Calculated properties

With HSE06, we obtain for ZnCdSn2P3As (space group No. 1) ((001) in-plane biaxial strain of -1%) (remark: without LO-TO splitting) a highest zone-center phonon frequency of 351 cm-1.
With PBEsol, we obtain for Cs2Y2MgCdSe6 (space group Amm2) (on the lattice of Cs2Y2MgZnSe6) (remark: without LO-TO splitting) a highest zone-center phonon frequency of 337 cm-1.
Calculations on Sc2N (space group P-3m1) (on the lattice of Sc2O) with PBEsol (remark: without LO-TO splitting) yield a highest zone-center phonon frequency of 475 cm-1.
Calculations on Rh2Cu3 (space group No. 139) with PET-OMat-S (machine-learned potential) (remark: without LO-TO splitting) yield a highest zone-center phonon frequency of 242 cm-1.
With PBEsol, we obtain for ordered Hf1.5Zr0.5Sn (space group No. 115) (remark: without LO-TO splitting) a highest zone-center phonon frequency of 230 cm-1.
Calculations on ordered GaAs0.8Sb0.2 (space group No. 119) with GFN1-xTB (tight binding) (remark: without LO-TO splitting) yield a highest zone-center phonon frequency of 240 cm-1.
Calculations on LiSc2AuO2Te2 (space group P-4m2) with MACE-MPA-0 (machine-learned potential) (remark: without LO-TO splitting) yield a highest zone-center phonon frequency of 484 cm-1.
Calculations on MgLu2HfO6 (space group No. 148) with PBEsol (remark: without LO-TO splitting) yield a highest zone-center phonon frequency of 674 cm-1.
Calculations on PbZn4SSe4 (space group No. 119) with PET-OMAD-S+D3(BJ) (machine-learned potential) (remark: without LO-TO splitting) yield a highest zone-center phonon frequency of 300 cm-1.
With PBEsol, we obtain for SrLaAuSTe2 (space group No. 63) (remark: without LO-TO splitting) a highest zone-center phonon frequency of 240 cm-1.
With r²SCAN+D3(BJ), we obtain for Hf2TiSe3Te3 (space group No. 156) (remark: without LO-TO splitting) a highest zone-center phonon frequency of 271 cm-1.
Calculations on BaIrSiO6 (space group No. 149) with SevenNet-l3i5 (machine-learned potential) (remark: without LO-TO splitting) yield a highest zone-center phonon frequency of 698 cm-1.
Calculations on Cd3HgZn2Te6 (space group No. 156) with r2SCAN (remark: without LO-TO splitting) yield a highest zone-center phonon frequency of 187 cm-1.
Calculations on CsCaScF6 (space group P-6) with LDA (remark: without LO-TO splitting) yield a highest zone-center phonon frequency of 457 cm-1.
With r2SCAN, we obtain for ordered In0.75Al0.25P (space group No. 121) ((100) in-plane biaxial strain of -2.4%) (remark: without LO-TO splitting) a highest zone-center phonon frequency of 428 cm-1.
Calculations on TiSi2C3 (space group No. 119) with MACE-MPA-0+D3(BJ) (machine-learned potential) (remark: without LO-TO splitting) yield a highest zone-center phonon frequency of 676 cm-1.